DFT results

When Ca migration by the vacancy mechanism in RuSi in Pm-3m (on Ru's site, paired with a vacancy of Ru) is calculated with PBEsol on r2SCAN geometries (remark: the same calculation in r2SCAN missed its lab check; may not be converged with the cell's size; an upper bound), the Q at fixed vacancy concentration is 3.21 eV.
We ran RPBE//rev-vdW-DF2 on H abstraction from HCOOH* forming COOH* and H* on Ir(211) functionalized with 1.6 acac per nm² (1.82 nm² cell, acac: acetylacetonate) (remark: the layer has a lower arrangement that the search missed; counts from the reactant's rearranged layer; the top may be too high, as its layer is in a higher form than the reactant's; the search may have missed a lower arrangement of the layer) and found that its reverse E_a relative to isolated adsorbed products is 1.50 eV.
We ran ωB97M-V/SMD//B3LYP-D4 on the aqueous oxidation of the Si-Si bond of SiH(OH)2-SiH3 (a cluster model of silicon) by ClO⁻ (3 further explicit waters, etchant at 1 mol/L, multistep oxidation) (remark: this method missed its lab check; only the oxidant's O transfer was searched, and its Cl transfer may be much faster) and found that its gas-phase electronic contribution to the activation free energy at 25 °C is -88.3 kJ mol⁻¹, its continuum solvation correction ΔΔG_solv to the free-energy barrier at 25 °C is 57.7 kJ mol⁻¹, its ΔZPVE term in ΔG‡ (25 °C) is 11.2 kJ mol⁻¹, its finite-temperature enthalpy correction to the Gibbs free energy barrier (without ZPVE) at 25 °C is -1.6 kJ mol⁻¹ and its −TΔS‡ at 25 °C is 56.8 kJ mol⁻¹.
When the decomposition of adsorbed Al(CH3CH(CH2)CH3)(CH2CHCH2) to adsorbed Al(CH2CHCH2) and CH3CH(CH2)CH3 on aluminum-terminated Ni2Al3(10-11) is calculated with r2SCAN+rVV10//rev-vdW-DF2 (remark: the same calculation in rev-vdW-DF2 missed its lab check), the E_a from the adsorbed reactant is 0.87 eV.
We ran DFT (PBEsol) on the solute element In at the (111)-oriented free surface of aluminum in Fm-3m, No. 225 (substitutional In in the topmost Al layer at the base of a close-packed step (type B, triangular microfacet), In–In spacing 8.5 Å along the step, unreconstructed vicinal (332) with 13.1 Å terraces) and found that its vertical position with respect to the bulk-terminated step edge (positive upward) is -1.83 angstrom, its lateral offset from the unrelaxed step edge toward the lower terrace is 1.08 angstrom and its shortest indium-aluminum distance is 2.81 angstrom.
When a vanadium substitutional on Ga in monoclinic gallium oxide (charge 0, spin 1, on the Ga site with 6 O at a mean 2.00 Å, about Cs symmetry, nucleus: Ga with 4 O at 1.83 to 1.86 Å, 3.34 Å from the atom with the most spin, mean of 2 alike) is calculated with HSE06 hybrid DFT (remark: the isotropic part lacks core polarization), the A_iso(⁶⁹Ga) is 20.7 MHz and the ⁶⁹Ga anisotropic hyperfine parameter b (A∥ = a + 2b) is 1.15 MHz.
When the Co_Si defect in 3C-silicon carbide in F-43m, No. 216 (3C polytype, charge -2, spin 3/2, about Td symmetry, nucleus: Si with 4 C at 1.82 to 1.90 Å, 3.07 Å from the atom with the most spin, mean of 12 alike) is calculated with r2SCAN on HSE06 geometries, the net spin within the atom's Voronoi cell is 0.017 electrons.
When a Zn atom (bonded to 4 O; to 5 O without the defect; 2.15 Å from the defect) at an O vacancy holding one H (charge +1; as H on metal; the missing O was bonded to 2 Ga and 1 Zn; nearest metals Ga at 1.7 Å, Zn at 2.2 Å, Ga at 2.2 Å, Zn at 2.8 Å and Ga at 3.2 Å) in amorphous In-Ga-Zn oxide (In:Ga:Zn = 2:3:1) is calculated with LAK on r2SCAN geometries (remark: such values missed their lab check; a learned potential made the glass; includes a lasting rearrangement of the glass), the electric quadrupole interaction constant C_Q(⁶⁷Zn) is 9.3 MHz.